First-principles data

NaZn(OH)3·3H2O (P-1, no. 2) was studied in r2SCAN+rVV10, where its electron mass (at 5° from a) equals 0.46 m_e, its electron mass (at 10° from the normal to the ac plane) equals 0.55 m_e and its electron mass (at 13° from c) equals 0.56 m_e.
Within r2SCAN+rVV10, NdBiI6 (C2) is found to have an electron mass (at 5° from [101]) of 0.56 m_e, an electron mass (along b) of 1.8 m_e and an electron mass (at 3° from [10−1]) of 2.6 m_e.
CaPbAc2O6 (P21/c, no. 14) was studied in r²SCAN, where its electron mass (along b) equals 0.52 m_e, its electron mass (at 14° from the normal to the bc plane) equals 0.63 m_e and its electron mass (at 14° from c) equals 0.66 m_e.
Within r²SCAN, K5BaH7 (Cmcm, no. 63) is found to have an electron mass (along b) of 0.45 m_e, an electron mass (along a) of 0.68 m_e and an electron mass (along c) of 2.5 m_e.
Within r²SCAN, Y2Bi2O7 (P21, no. 4) is found to have an electron mass (along b) of 1.6 m_e and an electron mass (at 17° from the normal to the bc plane) of 45 m_e.
Within r2SCAN+rVV10, C6H4Ag2N4 (P21/c, no. 14) is found to have an electron mass (along b) of 0.94 m_e, an electron mass (normal to the ab plane) of 1.7 m_e and an electron mass (along a) of 7.6 m_e.
LiAm(CO3)2 (C2/c, no. 15) was studied in r²SCAN, where its electron mass (at 5° from c) equals 9.5 m_e, its electron mass (at 5° from the normal to the bc plane) equals 36 m_e and its electron mass (along b) equals 36 m_e.
RbSbClF3 (P-1, no. 2) was studied in r²SCAN, where its electron mass (at 13° from a) equals 0.78 m_e, its electron mass (at 13° from the normal to the ac plane) equals 1.2 m_e and its electron mass (at 16° from c) equals 2.3 m_e.